{"formula": "SiHMe(OEt)2 adsorbed on bare Cu(111)", "case": "molecular adsorption, coverage 0.67 nm⁻²", "xc": "r2SCAN+rVV10", "min. d(O–Cu), adsorbate O to surface Cu [angstrom]": 2.20, "min. d(H–Cu), adsorbate H to surface Cu [angstrom]": 1.76, "largest change in d(Si–H) from the free to the adsorbed molecule [angstrom]": 0.040, "largest change in d(C–O) from the free to the adsorbed molecule [angstrom]": 0.027, "largest change in d(Si–O) from the free to the adsorbed molecule [angstrom]": 0.021}